Computed values

Calculations on triclinic Li2Sr8B22O43H2 in P-1, triclinic with r²SCAN yield a bulk modulus B of 78.5 GPa.
Calculations on gamma-Ta2Ba4O9 in P63/m, hexagonal with r²SCAN yield a bulk modulus B of 81.2 GPa.
With r²SCAN+rVV10, we obtain for monoclinic Ga3PTe3 in Cm, monoclinic a bulk modulus B of 46.0 GPa.
Calculations on cubic NiTi2 in Fd-3m, cubic with r²SCAN yield a bulk modulus B of 147 GPa.